Calculated properties

[DFT-r2SCAN] LiTiO2 [I41/amd]: energy of formation = -2.9 eV/atom
[DFT-HSE06] monoclinic Ge₅As₄P₂₅ [C2]: calculated band gap = 0.8 eV
[r2SCAN+rVV10] Al4AsP3 [P63mc]: net moment = 0.0 μB/atom
[DFT-r2SCAN] hexagonal V₉CON₇ [P6̄m2]: volume = 9 Å³/atom
[HSE06, on the structure from r2SCAN+D4] ZrI2 [P63/mmc]: electronic permittivity in HSE06 = 11.03
[DFT-r2SCAN] hexagonal LiIr₂Sn₃ [P6₃/mmc]: energy of formation = -0.3 eV/atom
[DFT-HSE06] cubic LiTl₂CrF₆ [Fm3̄m] (remark: the magnetic order is undecided): largest atomic moment = 2.44 μB, magnetisation = 0.24 T, lead of parallel spins over the best other order = 0.0 meV per magnetic atom
[HSE06+D3] rhombohedral Ca₂Bi₂TeI₂ [R3̄m]: energy of formation = -1.3 eV/atom
[DFT-PBEsol] rhombohedral Y₅Bi₄S [R3̄m]: volume = 28 Å³/atom
[DFT-HSE06] tetragonal PtTiO₄ [I4₁md]: calculated least direct gap = 2.36 eV
[r2SCAN+rVV10] triclinic (BF₃)(CF₄)₂(ClO₂F) [P1], (100) surface: surface energy = 0.1 J/m2
[DFT-r2SCAN] cubic La₆YCd [Fm3̄m]: largest atomic moment = 0.07 μB, magnetisation = 0.02 T, size of the spin polarisation at Fermi level = 7 %